Computed values

[HSE06@PBE] ordered Sn₀.₅Ge₀.₅Sb₂S₄ (space group Cm, no. 8): theoretical lowest direct bandgap = 0.817 eV
[DFT (LDA)] Bi₂SbSe₃ (space group P3m1, no. 156): formation energy from the elements = -0.23 eV atom⁻¹
[DFT-PBE] LiAuO (space group Fddd, no. 70), [100] axis strained uniaxially by -2.25%: elastic strain energy = 1.673 meV per atom, uniaxial tensile stress (negative in compression) = -1.778 GPa
[DFT-PBEsol] BaO₆BrCl (space group Cc, no. 9), (010) plane strained biaxially by +2.4%, remaining dimensions unchanged: elastic strain energy = 2.918 meV per atom, avg. in-plane stress (+ = tension) = 1.361 GPa
[DFT-r2SCAN] γ-TiAl (space group P4/mmm): mean density of states in a window of roughly ±0.2 eV centred on E_F = 0.784 states/eV per atom, mean Fermi speed = 4.142 10⁵ m/s, relative energy E_rel (reference: P-6m2 structure) = -179.3 meV per atom
[DFT-PBEsol] Si₂C₃ (space group I-4m2, no. 119): hole eff. mass (directional harmonic avg.) = 0.572 m₀
[DFT-PBEsol] Ta₃Al₂C₃Si₂ (space group R3m, no. 160): cell length a = 3.075 angstrom, c = 46.63 angstrom, ρ_calc = 8.990 g/cm^3, average nearest-neighbor distance ⟨d_NN⟩ = 2.232 angstrom, shortest C–neighbor distance in the first coordination shell = 2.047 angstrom, distance from C to its farthest first-shell neighbor = 2.252 angstrom
[DFT-PBEsol] In2Al3P5 (space group Imm2), -1% biaxial strain in the (100) plane: cell volume per atom = 22.0 A^3/atom
[RPBE] HfNiGe₂ (space group Pmc2₁, no. 26), under biaxial strain of +1.5% in the (001) plane: mean density of states in a window of roughly ±0.2 eV centred on E_F = 0.560 states/eV per atom
[DFT-r2SCAN] AuAg₉InSn (space group P4mm, no. 99), [001] axis strained uniaxially by +1%: cell volume per atom = 18.2 A^3/atom
[MACE-MPA-0+D3(BJ) (machine-learned potential)] Sn₂CO₂ (space group I-4m2, no. 119) (remark: doubtful: the cell is unstable against strain in DFT): single-crystal elastic constant C44 = 10.27 GPa, Poisson's ratio from the Hill-averaged bulk and shear moduli = 0.370
[DFT-PBE] In₅AlP₆ (space group Pm, no. 6), (001) plane strained biaxially by +1%, remaining dimensions unchanged: elastic strain energy = 2.363 meV per atom, avg. in-plane stress (+ = tension) = 1.477 GPa
[DFT-PBE] Pb2SbNbO6 (space group Amm2) (remark: doubtful): electron effective mass = 0.59 m₀
[rigid-ion Morse (force field)] ordered Sn₀.₅Ge₀.₅O₂ (space group Cmmm, no. 65), under biaxial strain of -1% in the (001) plane: cell volume per atom = 10.5 A^3/atom
[DFT-PBEsol] ScTaSbP (space group P-6m2, no. 187), [1-100] axis strained uniaxially by -1.2%: cell volume per atom = 19.2 A^3/atom
[GFN1-xTB (tight binding)] GeSi₃C₃Sn (space group P3m1, no. 156), under 9 GPa pressure: mean density of states in a window of roughly ±0.2 eV centred on E_F = 0.127 states/eV per atom